Formula, Space group, experiment, Functional, Electron effective mass m* [mₑ]
ZnGaBO4, I-4, -, r2SCAN meta-GGA, 0.38
BiMnTe2I, P3m1, -, r²SCAN+rVV10, 0.35
spinel MgSc2Se4, Fd-3m, -, r2SCAN meta-GGA, 0.57
tetragonal PbBi2Nb2O9, -, -, r2SCAN meta-GGA, 0.48
Li2SiS3, Cmc21, -, r2SCAN meta-GGA, 0.66
magnesium gallium nitride Mg3GaN3, R3m, -, r2SCAN meta-GGA, 0.19
CdSiO3, R-3c, -, r2SCAN meta-GGA, 0.36
HfGeTe4, Cmc21, -, r²SCAN+D4, 0.43
KSbO2, C2/c, -, r2SCAN meta-GGA, 0.73
CsMnSb, P4/nmm, -, r²SCAN+rVV10, 0.49
InSnSeCl, Pmn21, -, r2SCAN meta-GGA, 0.21
Rb2ZrBr6, Fm-3m, -, r²SCAN+rVV10, 1.81
YCuTe2, P21/m, -, r²SCAN+D4, 0.55
Ge2TeI2, R-3m, -, r2SCAN meta-GGA, 0.62
YOI, P4/nmm, -, r2SCAN meta-GGA, 1.70
gamma-CuI, -, electron mass 0.33 m_e (weighted average over directions), r²SCAN+rVV10, 0.19